DFT (r2SCAN) predicts that N3Sb (No. 146) has an onset of strong absorption (10 per μm) of 2.011 eV, a reflectance at 589 nm of 39.76 %, a refractive index at 589 nm of 4.267, an extinction coefficient at 589 nm of 0.769, a refractive index at 193 nm of 1.584 and an extinction coefficient at 193 nm of 1.281. hybrid DFT (HSE06) predicts that indium monosulfide (InS) (No. 92) has an onset of strong absorption (10 per μm) of 3.008 eV, a reflectance at 589 nm of 17.70 %, a refractive index at 589 nm of 2.452, an extinction coefficient at 589 nm of 0.000, a refractive index at 193 nm of 1.916 and an extinction coefficient at 193 nm of 1.538. r²SCANh predicts that LiVO3 (R-3) has an onset of strong absorption (10 per μm) of 4.086 eV, a reflectance at 589 nm of 17.61 %, a refractive index at 589 nm of 2.446, an extinction coefficient at 589 nm of 0.000, a refractive index at 193 nm of 1.891 and an extinction coefficient at 193 nm of 0.800. DFT (r2SCAN) predicts that LuAlO3 (R3m) has an onset of strong absorption (10 per μm) of 5.886 eV, a reflectance at 589 nm of 11.97 %, a refractive index at 589 nm of 2.058, an extinction coefficient at 589 nm of 0.000, a refractive index at 193 nm of 2.975 and an extinction coefficient at 193 nm of 0.708. As measured, LuAlO3 (Pnma) has a refractive index of 1.94 (single crystal, at 365 nm, Ce-activated).